Computed values

r²SCAN+U run on Sr8O7(O2) (Immm, no. 71), spin-unpolarized finished: mass density = 4.86 g/cc
r²SCAN run on Li2NiSiO4 (Pmn21, no. 31) finished: magnetic moment per atom = 0.00 Bohr magnetons per atom
r²SCAN+rVV10 run on Rb2Pb2Te3 (C2/c, no. 15) finished: mass density = 5.65 g/cc, energy above the lowest-energy combination of other phases = 6 meV atom⁻¹, energy of cohesion = 2.98 eV atom⁻¹
r²SCAN run on Zr3NbC4 (R-3m, no. 166), (01-18) face (remark: on (01−18), O next to Zr, H to C and Zr) finished: activation barrier E_a for H2O(ads) dissociation calculated with the r2SCAN functional = 0.30 eV, DFT-r2SCAN transition-state energy for bond cleavage in H2O = -0.402 eV
r²SCAN+rVV10 run on BiGaTeO6 (P312, no. 149) finished: mass density = 7.28 g/cc, energy above the lowest-energy combination of other phases = -5 meV atom⁻¹, energy of cohesion = 4.35 eV atom⁻¹
r²SCAN run on Zr2TaOs5B2 (P4/mbm) finished: atomic volume = 14.1 Å³/atom
r²SCAN run on Hf3Ti2Ge3 (P63/mcm, no. 193) finished: enthalpy of formation = -0.81 eV atom⁻¹
r²SCAN run on Mg5Hf3 (P4/mmm, no. 123) finished: enthalpy of formation = 0.02 eV atom⁻¹
r²SCAN+rVV10 run on GeVTe6 (C2/m, no. 12) finished: largest atomic magnetic moment = 1.42 μB, volume magnetization μ_0M = 0.00 T, magnetic energy difference ΔE = E_other − E_FM (lowest-energy other order) = -4 meV per magnetic atom
optB86b-vdW run on Ca4Se3 (Pm-3m, no. 221) finished: atomic volume = 28.8 Å³/atom
r²SCAN run on RbZnP (P63/mmc), (11-24) surface finished: surface energy per unit area = 0.43 J/m2
derived from HSE06, and from the study of doping limits (r²SCAN+rVV10, against HSE06's band edges) run on Mg4Se3S (Pmm2) finished: doping-limit window width = 4.04 eV
r²SCAN run on PuIn4 (Imma) finished: magnetic moment per atom = 0.00 Bohr magnetons per atom
r²SCANh run on SnGe11N16 (Pm) finished: calculated band gap = 3.29 eV
HSE run on ferroelectric LiTaO3 finished: calculated direct band gap = 5.46 eV; vs experiment: smallest direct gap 4.9 eV (298 K)
r²SCAN+rVV10 run on ScSI (Pmmn, no. 59), (001) face finished: semilocal EA = 4.48 eV, semilocal ionisation potential IP = E_vac − E_V = 6.38 eV
HSE06+D3 run on CsPrHgSe3 (Cmcm, no. 63) (remark: 4f levels left out) finished: calculated direct band gap = 2.29 eV, calculated E_gap with SO coupling = 2.18 eV
r²SCAN run on Ba2Ir3O8 (C2/m) finished: atomic volume = 15.1 Å³/atom
r²SCAN run on Zr2TiN3 (Immm) finished: enthalpy of formation = -1.89 eV atom⁻¹
r²SCAN+rVV10 run on CdSnSbP (I212121, no. 24) finished: mass density = 5.40 g/cc, energy of cohesion = 2.83 eV atom⁻¹
RPBE run on Ti4SnSe8 (P-3m1, no. 164), (0001) face (remark: relaxed again to a volume 8% larger than its try's) finished: RPBE ΔE_ads(*H) = 0.58 eV
r²SCAN run on Pd5Bi2 (C2/m), (101) surface finished: surface energy per unit area = 0.90 J/m2
r²SCAN run on Ca2MgCu2 (C2/c, no. 15), (101) face finished: surface energy per unit area = 0.73 J/m2
the study of a defect in HSE06 (with r²SCAN's lattice and size correction) run on alpha-SrGe(PO4)2, Te_P defect finished: E_C − E_D (HSE06) = 3.83 eV, E_A − E_VBM of the defect (HSE06) = 3.26 eV, deepest defect level from the nearest band edge (HSE06) = 3.26 eV